Computed values

ZrO2 (zirconium(IV) oxide) (Pca21, orthorhombic), Rh at the Zr position / r2SCAN / distance from the Rh atom to its nearest neighbour, O (charge -2): 2.07 Å / displacement of the Rh atom from the lattice site (charge -2): 0.36 Å / distance from the Rh atom to its nearest neighbour, O (charge -3): 2.00 Å / displacement of the Rh atom from the lattice site (charge -3): 0.95 Å
aqueous conversion of [Al(C6H6O7)(H2O)3]⁺ (octahedral, singlet, ligand bound by 1 alcohol OH and 2 carboxyl O, protonated at carboxyl O and coordinated alcohol O) to [Al(C6H6O7)(H2O)4]⁺ (octahedral, singlet, ligand bound by 1 alcohol O and 1 carboxyl O, protonated at carboxyl O ×2), balanced by liquid water; ligand, in any protonation state: citrate / ωB97M-V/SMD//B3LYP-D4 with no outer waters (remark: not checked against measurements) / standard Gibbs energy change at 25 °C: 21.1 kJ/mol
bare TiN(100), ordered monolayer of the thiol C6H6S (R-SH → RS* + ½ H2, R = phenyl) / rev-vdW-DF2 (remark: this kind of calculation missed its lab check) / packing density with the lowest energy per molecule (out of 3.2, 3.74 and 4.48): 3.20 molecules/nm²
Si (elemental silicon), B interstitial, net spin 0 μB at charge +1 and 1 μB at charge 0 / DD-r2SCAN (remark: one charge is never the lowest (negative U)) / mass-weighted displacement ΔQ between the charge states (+1/0): 4.77 amu^½ Å / largest displacement of an atom between the charge states (+1/0): 0.58 Å